First-principles data

formula; case; theory; remark; initial-state O 1s binding-energy shift (relative to its element's mean in the defect-free film) [eV]; initial-state O 1s binding-energy shift (relative to the same atom without the defect) [eV]
InGaZnO4 (amorphous, low density, 5.24 g/cm³); "O atom (bonded to 1 In and 2 Ga; 3.12 Å from the defect) at an O vacancy holding one H (charge +1; as H on metal; the missing O was bonded to 2 In and 2 Zn; nearest metals In at 2.0 Å, Zn at 2.2 Å, In at 2.2 Å, Zn at 2.3 Å and Ga at 3.4 Å)"; r2SCAN; "not checked against measurements; a learned potential made the glass; without the cell's charged background, about 0.2 eV higher per unit of positive charge; with the core hole its sign may differ"; -0.01; -0.03